First-principles data

When trigonal MoMn2O6 in P-31m is calculated with r2SCAN+rVV10, the enthalpy of formation is -2.11 eV/atom.
When rhombohedral CaNiCu2 in R3m is calculated with PET-OMat-S (machine-learned potential), the enthalpy of formation is -0.09 eV/atom.
We ran GGA-PBEsol on monoclinic Hf2VCN2 in Cm and found that its enthalpy of formation is -0.97 eV/atom.
We ran r2SCAN meta-GGA on La2IrPd in Amm2 and found that its enthalpy of formation is -0.83 eV/atom.
We ran GGA-PBEsol on hexagonal KClF2 in P63/mmc and found that its enthalpy of formation is -1.74 eV/atom.
We ran r2SCAN meta-GGA on tetragonal CaGeC in P4/nmm and found that its enthalpy of formation is 0.07 eV/atom.
When orthorhombic AlBiO4 in Cmmm is calculated with GGA-PBEsol, the enthalpy of formation is -1.78 eV/atom.
When trigonal MgZn2SeTe2 in P3m1 is calculated with r2SCAN meta-GGA, the enthalpy of formation is -0.78 eV/atom.
We ran RPA@r2SCAN on hexagonal TiAuAl in P-6m2 and found that its enthalpy of formation is -0.47 eV/atom.
When tetragonal W2IrRu in P4/mmm is calculated with BEEF-vdW, the enthalpy of formation is -0.10 eV/atom.
We ran HSE06 hybrid DFT on Ta2O5 in Pbam and found that its enthalpy of formation is -2.86 eV/atom. As measured, Ta2O5 (β) has a formation enthalpy of -489 kcal/mol, or -3.029 eV/atom (powder, 298.15 K, combustion bomb calorimetry).
When monoclinic Ti2Bi5S12 in C2/m is calculated with HSE06 hybrid DFT, the enthalpy of formation is -0.59 eV/atom.